[transition-state theory on r2SCAN+rVV10 (no better than guessing on published processes)] bare Ru(0001) versus methylated amorphous SiO2 (a model of SiOCH), with 2.8 Si-CH3 and 1.4 OH per nm², initial uptake of tricarbonyl(2,3-dimethylbutadiene)ruthenium after the inhibitor trimethoxy(propyl)silane (100 Pa; a full layer wherever it stays), precursor at 10 Pa (remark: this method missed its lab check on sticking probabilities; first steps on ideal surfaces, not a film's selectivity; one patch of a glass that a learned potential made; the limits are for a further step that takes 1 s or no time; the slab may have a lower form; this approach missed its lab check on selectivity; uptake on Ru(0001) may be too high; uptake on SiOCH may be too low): lower bound on the uptake rate on Ru(0001) relative to that on SiOCH at 250 °C, as log10 = -3.9, lower bound on the uptake rate on Ru(0001) relative to that on SiOCH at 350 °C, as log10 = -3.3, upper limit of log10 of the uptake rate on Ru(0001) over that on SiOCH at 250 °C = -2.2, upper limit of log10 of the uptake rate on Ru(0001) over that on SiOCH at 350 °C = -0.6